Sb2SeTe2 [P2/m, monoclinic], 2D form, 1L nanosheet by r2SCAN+D3(BJ)-ATM+SOC (remark: doubtful: it includes the strain energy of another functional's geometry) => formation energy -0.10 eV/atom
La8Sb3As2S3 [C2/m, monoclinic] by WC => formation energy -1.71 eV/atom
Nb3VTe8 [R-3m, rhombohedral], 2D form, 1L nanosheet by rVV10 (remark: not the ground state) => formation energy -0.21 eV/atom
La3AuAg3 [Imm2, orthorhombic] by r2SCAN+SOC (remark: doubtful: it includes the strain energy of another functional's geometry) => formation energy -0.43 eV/atom
Zr5Ru [P4/mmm, tetragonal] by r2SCAN+D3(BJ) => formation energy -0.21 eV/atom
Mn3SiC [I4/mcm] by BEEF-vdW (remark: doubtful: it includes the strain energy of another functional's geometry) => formation energy -0.25 eV/atom
BaTiO3 [C222_1, orthorhombic] by r²SCAN => formation energy -3.41 eV/atom [expt.: BaTiO3 (P4mm): formation enthalpy -1659.8 kJ/mol (298 K)]
Mg2AlNb6C3 [Cm, monoclinic] by GGA-PBEsol (remark: doubtful: it relaxed to a cell whose proportions differ from the given one's by over 8%) => formation energy -0.41 eV/atom